DFT results

Formula  Symmetry  System  Functional  Remark  Result
titanium niobium vanadium silicide Ti4NbV3Si4  I-42m, No. 121  -  SevenNet-l3i5 (machine-learned potential)  -  G_Hill 43.41 GPa; aggregate Young's modulus Y (VRH) 119.8 GPa; C11 294.6 GPa; C12 80.12 GPa; C13 106.6 GPa; C33 321.4 GPa
HfNbC2  R3m  on the lattice of TiNbC2  DFT-PBEsol  -  frequency of the lowest Γ-point optical mode (negative values denote imaginary frequencies) 171.8 cm^-1
intermetallic MoPt3  P4/mmm, No. 123  -  AM05  -  DOS within ~0.2 eV of EF 0.775 states/eV per atom; average Fermi velocity 5.233 10⁵ m/s
ScSbSe  P4/nmm, No. 129  -  MACE-MPA-0 (machine-learned potential)  without LO-TO splitting  highest phonon wavenumber at q = 0 (without LO–TO splitting) 208 cm^-1
Hf3S3SeTe2  P31m, No. 157  -  optB88-vdW  -  G_Hill 22.27 GPa; aggregate Young's modulus Y (VRH) 54.95 GPa; C11 114.6 GPa; C12 24.08 GPa; C13 10.65 GPa
intermetallic Y2Pt2Zn  Immm, No. 71  -  DFT (LDA)  -  DOS within ~0.2 eV of EF 0.679 states/eV per atom
Li5NBr2  Immm, No. 71  +2.25% shear, axes [010] and [100]  TASK  -  calculated energy band gap 4.21 eV
gallium aluminum nitride GaAlN2  P4/nmm, No. 129  P = 2 GPa  PET-OMat-S (machine-learned potential)  -  average κL at room temperature 14.14 W m⁻¹ K⁻¹; in-plane (⊥ c) lattice thermal conductivity at room temperature 15.06 W m⁻¹ K⁻¹; lattice thermal conductivity parallel to c (300 K) 12.31 W m⁻¹ K⁻¹; isotopically pure lattice thermal conductivity κ_pure at room temperature, averaged over x, y and z 14.21 W m⁻¹ K⁻¹
barium palladium lead silicide BaPdPbSi2  I4mm, No. 107  -  DFT (r2SCAN)  -  DOS within ~0.2 eV of EF 0.366 states/eV per atom
hafnium tin oxide Hf2Sn2O  P4/mmm, No. 123  -  BEEF-vdW  -  V/N 20.0 Å3/atom
beryllium zinc sulfide BeZnS2  Cm, No. 8  -  DFT (r2SCAN)  -  one-third of the trace of the high-frequency dielectric tensor 5.219; static refractive index n(0) averaged over directions 2.284
AgIn3As2Se2  P-4m2, No. 115  -  N12-SX  -  electron effective mass 0.05 m_e
intermetallic MoPt2Al  P4/mmm, No. 123  -  hybrid DFT (HSE06)  -  C13 214.0 GPa; C33 342.2 GPa; C44 104.9 GPa; ν (Hill average) 0.322; aggregate compressional wave velocity VP 5.185 km/s; speed of sound (shear waves, polycrystal) 2.658 km/s
Mg4SSe3  Pm-3m  -1.5% uniaxial strain along [001]  vdW-DF2  -  E(ε) − E(0) 1.304 meV per atom; σ_uniaxial (tensile > 0) -1.327 GPa
Hg3STeSe  P2_1, No. 4  -  PET-MAD-S 1.6 (machine-learned potential)  -  bulk modulus 46 GPa
SnZr3CGe3  P3m1, No. 156  -  DFT-PBEsol  -  DOS within ~0.2 eV of EF 0.511 states/eV per atom
Sn2GePb5  P3m1, No. 156  -  HISS  -  V/N 36.5 Å3/atom
intermetallic AuSn2  I4/mcm, No. 140  -  MS1  -  DOS within ~0.2 eV of EF 0.396 states/eV per atom
intermetallic LaNiGa  C2/m, No. 12  -  DFT-PBEsol  -  frequency of the lowest Γ-point optical mode (negative values denote imaginary frequencies) 74.97 cm^-1; electron-phonon coupling constant λ 0.518; electron mean free path at room temperature 4.121 nm
HfZr2S2Se4  P3m1, No. 156  under biaxial strain of +1.5% in the (0001) plane  PBE0  -  calculated energy band gap 1.85 eV
LiBiF4  I41/amd  -  SevenNet-l3i5 (machine-learned potential)  -  frequency of the lowest Γ-point optical mode (negative values denote imaginary frequencies) -131.3 cm^-1
palladium indium oxide PdInO2  R-3m, No. 166  -  SevenNet-0 (machine-learned potential)  -  heat of formation -1.01 eV per atom
intermetallic Au2NiGa  P4/mmm, No. 123  -  OFR2  -  DOS within ~0.2 eV of EF 0.473 states/eV per atom; average Fermi velocity 5.088 10⁵ m/s
intermetallic Ta2Cu3IrAl2  P4mm, No. 99  -  HISS  -  calculated energy band gap 0.00 eV